SrY3Zn4 (#123), neutral point defect Sr_Y (site 1 of 3), simulation box of 32 atoms
functional: r2SCAN+SOC
density of states within about 0.4 eV of the Fermi level: 0.683 states/eV per atom

Cr3Ir (#223), point defect Al_Ir, 1 out of 8
functional: DFT (r2SCAN)
lattice constant a: 4.606 Å
mean distance from the doped site to its 12 nearest neighbours: 2.553 Å
change in volume per atom: -0.335 %

Fe4Al3, (001) film, about 10 Å thick ({100} on the underlying cubic axes), with Si for the outermost Al
functional: HISS
net magnetic moment: 1.58 μB per atom

ordered Sn0.5Ge0.5O2 (#47), (0 0 1) surface, film 9.8 angstroms in thickness
functional: PBEsol+D3(BJ)
remark: doubtful: it includes the strain energy of another functional's geometry
surface energy: 1.43 J/m²